Calculated properties

According to r2SCAN, In2AlGaP2As2 (Fmm2) has a shear modulus (VRH average) of 39.14 GPa, a Young's modulus (Voigt–Reuss–Hill average) of 99.25 GPa, an energy of mixing ΔE_mix (reference states: InGaPAs and InAlPAs, both in space group Pmm2) of 1.066 meV/atom, a polycrystalline Poisson's ratio ν (Hill average) of 0.268, a Vickers hardness predicted by an empirical model of 5.910 GPa and an aggregate compressional wave velocity VP of 5.170 km s⁻¹.
At the PET-OMat-S (machine-learned potential) level, Co2Ni3 (Immm) shows a shear modulus (VRH average) of 96.93 GPa, a Young's modulus (Voigt–Reuss–Hill average) of 247.7 GPa, a polycrystalline Poisson's ratio ν (Hill average) of 0.278, an aggregate compressional wave velocity VP of 5.896 km s⁻¹, a transverse wave speed cT in a polycrystalline solid of 3.271 km s⁻¹ and a Debye characteristic temperature from elastic data of 491.1 K. When Co0.4Ni0.6 (alloy, Fm-3m) is measured, the Young's modulus is 199.07 GPa (film, electrodeposited).